Computed values

## one Zn_Si substitutional defect at 0.3 Å depth under the C49-TiSi2(021) surface with Si termination, axes a < c < b
RPBE on rescaled rev-vdW-DF2 geometries results
remark: the same calculation in rev-vdW-DF2 missed its lab check on pure metals; the real surface would probably be partly covered by its own adatoms
substitution energy (Zn taken from solid Zn, Si returned to solid Si): 0.35 eV
segregation energy (from the like site 5.1 Å deep, negative if this site is favored): -0.19 eV

## Ti in place of one Zr atom 1.1 Å below the Si-terminated ZrSi2(021) surface, axes c < a < b
r2SCAN+rVV10 on rescaled rev-vdW-DF2 geometries results
remark: the same calculation in rev-vdW-DF2 missed its lab check on pure metals
substitution energy (Ti taken from solid Ti, Zr returned to solid Zr): 0.56 eV
segregation energy (from the like site 4.6 Å deep, negative if this site is favored): -0.03 eV

## substitutional La on the W site in amorphous W39Si23N38, mean over sites
r2SCAN meta-GGA results
remark: not checked against measurements; a learned potential made the glass
substitution energy (against bulk La and bulk W): -0.17 eV

## Pd in place of one Cu atom 5.4 Å below the Cu(100) surface
rev-vdW-DF2 results
remark: this method missed its lab check on pure metals
substitution energy (Pd taken from solid Pd, Cu returned to solid Cu): -0.40 eV